Task: estimate the PET-OMat-S (machine-learned potential) result for Cd2STe [P4/mmm].
Answer: CdTe–CdS mixing energy (Fm-3m endmembers as reference) 91.57 meV/atom